DFT results

Q: What does RPBE give for interstitial F at the coincidence interface of C54 TiSi2(001) with N-terminated wurtzite AlN(000-1) (one solute atom per 0.79 nm², matched at 4:9 surface cells, rotated by 0.1°, AlN strained by 2.5% and 1.9%, with a the shortest axis and c the longest) (remark: not checked against measurements; an idealized interface, with no sites tried inside the AlN)?
A: The ΔE_seg for the preferred segregation site, vs an interstitial site in bulk TiSi2 (<0 = bound) is -3.38 eV.